Within WC, PbCd₄S₃Se₂ in No. 107 is found to have a density of electronic states g(E) within roughly 0.2 eV on either side of the Fermi level of 0.103 states/eV per atom.

In4GaSb5 in I-4 was studied in PET-OMat-S (machine-learned potential), where its min. optical phonon freq. at Γ (imag. as negative) equals 45.19 cm-1.